At the MACE-MPA-0 (machine-learned potential) level, Mo1 Nb1 Ta4 (#38) shows an average volume per atom of 18 Å³/atom. According to GGA-PBEsol, Ag2 Cs1 K1 Te2 (#164) has a directional harmonic mean hole mass ⟨1/m$_h$*⟩⁻¹ of 0.122 m_0, an arithmetic mean of the Voigt and Reuss shear moduli of 15.58 GPa, a Young's modulus (Voigt–Reuss–Hill average) of 39.20 GPa, an elastic stiffness coefficient c$_{11}$ of 72.65 GPa and an elastic stiffness coefficient c$_{12}$ of 32.53 GPa. According to PET-OMat-S (machine-learned potential), Al1 Ca1 Pd2 (#59) (remark: without LO-TO splitting) has a top zone-centre optical mode of 305 1/cm. According to r²SCAN, Bi6 Ca3 Hf2 Zr1 (#12) has a mean Zr–neighbor distance (6 nearest neighbors) of 3.022 Å and a mean Hf–neighbor distance (6 nearest neighbors) of 3.001 Å. According to DD-r2SCANH, Al1 Lu1 O3 (#187) has a calculated E$_g$ (direct) of 6.099 eV. According to revM06, Ge1 La2 Mo1 O8 (#82) has a calculated E$_g$ (direct) of 6.206 eV. At the GGA-PBEsol level, Nb1 Si2 Ta1 Y2 (#115) (remark: without LO-TO splitting) shows a top zone-centre optical mode of 319 1/cm. According to vdW-DF3-opt1, Cu1 Rh2 Si1 (#123) has a heat of formation of -0.5 eV atom⁻¹.